First-principles data

Within HSE06, a (100) slab of ordered Mg0.2Cd0.8S0.6Te0.4 (I-4m2, tetragonal) (4.3 Å slab) is found to have a calculated smallest direct gap of 2.398 eV.

A (11-20) slab of ordered Ga0.6Al0.4P0.8Sb0.2 (R3m, rhombohedral) (7.9 Å slab) was studied in HSE06, where its calculated band gap equals 1.54 eV.

As substituting for S (AsS) (site 1 of 2) in Cs2Ni3S4 (P63/mmc, hexagonal) (1 out of 16) was studied in SevenNet-0+D3(BJ) (machine-learned potential), where its substitution energy equals 0.97 eV.

Au substituting for Ir (next to 8 Ir and 4 Ru) in RuIr3 (P4/mmm) (1 in 24) was studied in OFR2 (remark: doubtful: it includes the strain energy of another functional's geometry), where its substitution energy equals 1.32 eV.

Within HSE12, CsCl-type TiRu is found to have a density of states within about 0.4 eV of the Fermi level of 0.134 states/eV per atom.

MgRu2Ge2 (I4/mmm, tetragonal) was studied in PET-OMAD-S (machine-learned potential), where its bulk modulus equals 130 GPa.

Na substituting for Mo (site 2 of 2) in alpha-NiMoO4 (C2/m) (1 in 4) was studied in r²SCAN+rVV10 (remark: doubtful: it includes the strain energy of another functional's geometry), where its substitution energy equals 8.68 eV.

Pb substituting for Al (Pb_Al) (site 1 of 2) in D022 VAl3 (I4/mmm, tetragonal) (1 out of 27) was studied in BEEF-vdW, where its substitution energy equals 2.74 eV.